Calculated properties

| Crystal | Space group | System | Method | Remark | Result |
|---|---|---|---|---|---|
| V2Nb3C2N3 | P3m1 | point defect Va_C (q = 0) (next to 3 Nb and 3 V), 40-site supercell | r2SCAN+SOC | - | density of electronic states g(E) within roughly 0.4 eV on either side of the Fermi level 0.459 states/eV per atom |
| Zr3MgN4 | I4/mmm | - | vdW-DF-cx | doubtful: it includes the strain energy of another functional's geometry | E_f -2.03 eV/atom |
| Pt5Ir4 (100) surface | I4/mmm | slab thickness = 16.5 Å | HSE03 | doubtful: it includes the strain energy of another functional's geometry | surface energy 2.24 J/m2 |
| β-Nb2C | P-31m | point defect La_Nb, 16.7% La substitution | DFT-PBEsol | - | density of electronic states g(E) within roughly 0.4 eV on either side of the Fermi level 0.651 states/eV per atom |
| Pb8S5Se3 | Pm | point defect Pb_S (q = 0) (site 1 of 5), 32-site supercell | hybrid DFT (HSE06) | - | calculated E_LUMO − E_HOMO 0.000 eV; total magnetic moment per cell 2 μB; largest single-site spin moment (m_max) 0.488 μB |
| In4K4AsP3 | P1 | - | PET-MAD-S 1.6+D3(BJ) (machine-learned potential) | - | volume 28.9 A^3/atom |
| ZrNbV4 | F-43m | - | DFT-PBEsol | - | density of electronic states g(E) within roughly 0.4 eV on either side of the Fermi level 1.496 states/eV per atom |
| AsTeS2 | P1 | point defect Ge_As (site 1 of 2), 1 of 8 replaced | DFT-PBEsol | - | substitution energy E_sub 0.05 eV |
| ZrNi5Al4 | P4/mmm | (110) surface, 4.1 Å film | DFT (LDA) | doubtful: it includes the strain energy of another functional's geometry | surface energy 2.05 J/m2 |
| Ir3Fe | Pm-3m | point defect Al_Fe, 1 of 8 replaced | DFT (r2SCAN) | - | density of electronic states g(E) within roughly 0.4 eV on either side of the Fermi level 0.875 states/eV per atom; spin polarization around the Fermi energy 20.92 %; total magnetic moment per cell 25.48 μB; largest single-site spin moment (m_max) 3.245 μB |
| PtCaP | P213 | point defect Vac_P (q = 0), 24-site supercell | DFT (r2SCAN) | doubtful: the average over energy may be far from the value at the Fermi level itself, and can even change the other way | density of electronic states g(E) within roughly 0.4 eV on either side of the Fermi level 0.423 states/eV per atom |
| SnNi2Pd | P4/mmm | point defect Zn_Pd, 1 of 8 replaced | optPBE-vdW | doubtful: the average over energy may be far from the value at the Fermi level itself, and can even change the other way | density of electronic states g(E) within roughly 0.4 eV on either side of the Fermi level 0.482 states/eV per atom |
| PdTiSi (010) surface | Pnma | slab thickness = 3.7 Å | PBEsol+DMFT | - | largest long-lived d-shell local moment in the paramagnetic state 0.231 μB; maximum equal-time d-shell moment 1.633 μB; mass enhancement m*/m 1.214 |
| SnZrScC (11-20) surface | P63mc | slab thickness = 8.3 Å | hybrid DFT (HSE06) | doubtful: it includes the strain energy of another functional's geometry | surface energy 1.94 J/m2 |
| Ge11Si | P-4m2 | - | DFT (r2SCAN) | - | a-axis length 4.002 angstrom; lattice parameter c 16.91 angstrom |
| ZrTe2 | C2/m | - | HISS | - | density of electronic states g(E) within roughly 0.4 eV on either side of the Fermi level 0.113 states/eV per atom |
| PbK2O3 | Cmc21 | - | DFT (r2SCAN) | - | calculated maximum gap around the Fermi energy 1.833 eV; calculated E_LUMO − E_HOMO 1.833 eV |
| HfSn2S3Se3 | R3 | sheet, 3 layers | HSE06+D3 | - | calculated lowest direct bandgap 1.452 eV |
| RbSbS2 (001) surface | P-1 | slab thickness = 11.5 Å | hybrid DFT (HSE06) | - | calculated band-gap energy 2.67 eV |
| Zn6CdO7 | Imm2 | - | hybrid DFT (HSE06) | - | calculated maximum gap around the Fermi energy 2.048 eV; calculated E_LUMO − E_HOMO 2.048 eV |
| alpha2-AlTi3 | - | point defect Na_Ti, 1 of 18 replaced | DFT-PBEsol | doubtful | total magnetic moment per cell 0.431 μB; largest single-site spin moment (m_max) 0.176 μB |
| NiRu3Y4 | I4/mmm | - | HISS | - | calculated band-gap energy 0.00 eV |
| TiHfC2 | R3m | point defect N_C (site 8 of 8), 4.17% N substitution | DFT (r2SCAN) | - | density of electronic states g(E) within roughly 0.4 eV on either side of the Fermi level 0.134 states/eV per atom |
| BaMgAl2Si | Imm2 | neutral Mg-on-Al antisite (4-fold site), 25-atom cell | DFT-PBEsol | - | density of electronic states g(E) within roughly 0.4 eV on either side of the Fermi level 0.327 states/eV per atom |
| PdMgSrSi2 | I-4m2 | - | DFT-PBEsol | without LO-TO splitting | highest-frequency Γ mode without LO–TO splitting 388 cm^-1 |
| Pt2BaAs2 | I4/mmm | point defect Vac_Pt (q = 0) (4-fold site), 30-atom supercell, elemental reference states | DFT (r2SCAN) | - | defect formation energy -0.11 eV |
| Zn3Pd2PtMg3 | P-62m | point defect Cd_Zn, 1 of 9 replaced | r2SCAN+SOC | doubtful: it includes the strain energy of another functional's geometry | substitution energy E_sub 0.13 eV |
| NbLi5O5 | C2/c | point defect Vac_Li (q = 0) (site 1 of 3), 44-site supercell | DFT-PBEsol | - | calculated maximum gap around the Fermi energy 3.844 eV; calculated E_LUMO − E_HOMO 0.000 eV |
| AlIn2Sb3 | Cmc21 | point defect Ge_Al, 1 of 4 replaced | hybrid DFT (HSE06) | doubtful: it includes the strain energy of another functional's geometry | substitution energy E_sub 0.41 eV |
| Sn2CdZnS2Cl4 | C2/m | - | DFT (r2SCAN) | doubtful: it includes the strain energy of another functional's geometry | ΔH_mix relative to CdSnSCl2 (Cmcm) and ZnSnSCl2 (Cmcm) -2.901 meV per atom |
| Co2PrSi2 | I4/mmm | - | LDA+U | - | density of electronic states g(E) within roughly 0.2 eV on either side of the Fermi level 3.374 states/eV per atom; spin polarization around the Fermi energy 41.93 %; largest single-site spin moment (m_max) 0.463 μB |
| Cu10In5B5Se18Br2 | P1 | far pair | optPBE-vdW | doubtful: it includes the strain energy of another functional's geometry | binding energy Eb of the defect pair (negative for attraction) -0.941 eV |